DFT results

low-cristobalite SiO₂(101) (single-silanol coverage: 4.9 nm⁻²), band of the O-H stretch of hydrogen-bonded OH bonded to Si (the 3rd highest in wavenumber of 3 such; one mode per cell) at the reacting site after the step O-H* + Si(nPr)(OMe)3 → O-Si(OMe)3* + C3H8, supercell cross-section 1.6 nm²
functional: GGA-PBEsol
remark: not checked against measurements; the product may have lower forms
I_IR per cell (E ⊥ surface): 330 km/mol

hexagonal La₂O₃ (P3̄m1, No. 164), substitutional Si on the La site complexed with a La vacancy, charge -2, C1 but nearly Cs symmetry, local vibrational mode: the 3rd highest of 5
functional: RPBE at r2SCAN's lattice
remark: its lab check passed, but had no case like this
harmonic vibrational wavenumber: 793 1/cm

amorphous In-Zn oxide (In:Zn = 1:2), In atom (bonded to 6 O at 2.10 to 2.51 Å), defect-free, quenched sample 6
functional: LAK on r2SCAN geometries
remark: such values missed their lab check, which had only other elements; a learned potential made the glass; the sign means little, as η is near 1
¹¹⁵In C_Q: -234 MHz

amorphous 3:2:1 indium-gallium-zinc oxide, In atom (bonded to 6 O; 3.66 Å from the defect) at an O vacancy (charge 0; the missing O was bonded to 1 In, 2 Ga and 1 Zn; nearest metals Ga at 1.8 Å, In at 1.8 Å, Zn at 2.5 Å, Ga at 2.5 Å and Ga at 3.5 Å)
functional: HSE06 on r2SCAN geometries
remark: such values missed their lab check, which had only other elements; a learned potential made the glass
¹¹⁵In C_Q: -122 MHz